SCAN gives RbClF$_{6}$ (space group No. 166) (remark: doubtful: it includes the strain energy of another functional's geometry) a formation energy per atom of -1.31 eV per atom.
HSE06 gives Cd$_{3}$Hg$_{2}$S$_{3}$Te$_{2}$ (space group No. 119) (uniaxial strain ε = -1.2% along [001]) a mean strain normal to the load axis of 0.481 %.